Calculated properties

We ran HSE06+D3(BJ) on an isolated sheet of RhSbS3 (space group P21/m, monoclinic) (3-layer-thick film) and found that its ionization energy is 5.31 eV.
When an isolated sheet of CaMgSbI is calculated with hybrid DFT (HSE06), the ionization energy is 5.60 eV.
We ran DFT (r2SCAN) on a (100) surface slab of Sr2ZnPAs (film thickness ~14 Å, plane indexed on the ordered lattice) and found that its ionization energy is 3.17 eV.
We ran hybrid DFT (HSE06) on the (010) surface of MgHg2SSe2 (space group Cmc21) (10.9 Å film) and found that its ionization energy is 6.20 eV.
When a (0001)-oriented hexagonal tripotassium bismuthide surface (space group P63/mmc, hexagonal) (5.4 Å slab) is calculated with DFT (LDA), the ionization energy is 1.64 eV.
We ran vdW-DF2 on a (110) film of HgZnS2 (about 8 Å thick (on the ordered crystal's own axes)) and found that its ionization energy is 6.16 eV.
When the (100) surface of Li2PbGeSe4 (space group I-42m) (3.4 Å film) is calculated with hybrid DFT (HSE06), the ionization energy is 6.18 eV.
When a (11-20)-oriented LiBaBi surface (space group P63/mmc, hexagonal) (5.0 Å slab) is calculated with hybrid DFT (HSE06), the ionization energy is 3.00 eV.